{"formula": "β-Si3N4(0001) (6.0 NH2/nm², 6.0 NH/nm²)", "case": "N atom (in Cl3H2NTa; bonded to 2 H and Ta) of the adsorbed product of the step N-TaCl4* + NH3 → N-TaCl3(NH2)* + HCl (earlier: TaCl5 binds at N-H and loses Cl as HCl), adsorption density 0.67 nm⁻²", "xc": "PBEsol ΔSCF on r2SCAN+rVV10 geometries", "remark": "not checked against measurements; the product may have lower forms", "nitrogen 1s core-electron binding energy shift (ΔCEBE) from N bonded to 3 H in gaseous NH3 [eV]": -3.95}
{"formula": "α-cristobalite SiO2(101) surface with 4.9 single silanol groups per nm²", "case": "N atom (in C8H26N4Zr; bonded to H, 2 C and Zr) of reacted Zr(NMe2)4 (turned into C8H26N4Zr (with H2 from the slab, on O)), adsorption density 0.61 nm⁻²", "xc": "r2SCAN ΔSCF on r2SCAN+rVV10 geometries", "remark": "not checked against measurements; other products may be lower", "ΔBE(N 1s) relative to N bound to 2 C and Zr in Zr(NMe2)4(g) [eV]": 2.86, "ΔEB(N 1s), initial-state part (vs. N bound to 2 C and Zr in gas-phase Zr(NMe2)4) [eV]": 2.79, "final-state (screening) part of the N 1s shift (relative to N bonded to 2 C and Zr in gaseous Zr(NMe2)4) [eV]": 0.07}
{"formula": "Ir(111)-(2×2) with 0.25 ML of O in fcc sites", "case": "N atom (bonded to 2 C and Zr; N-C 1.37 to 1.45 Å, N-Zr 2.15 Å; one of 2 alike) of intact adsorbed ZrCp(NMe2)3, adsorption density 0.98 nm⁻²", "xc": "RPBE ΔSCF on r2SCAN+rVV10 geometries", "remark": "not checked against measurements", "N 1s binding energy shift relative to N bonded to 2 C and Zr in gas-phase CpZr(NMe2)3, with the work function of the adsorbate-free surface added [eV]": 0.02}
{"formula": "aluminum nitride", "case": "As_Al defect, charge -2, atom: N with 3 Al at 1.84 to 1.88 Å and 1 As at 2.02 Å, 2.0 Å from the defect", "xc": "HSE06 ΔSCF on r2SCAN geometries", "remark": "such values missed their lab check", "ΔEB(N 1s) relative to the perfect crystal [eV]": -1.22}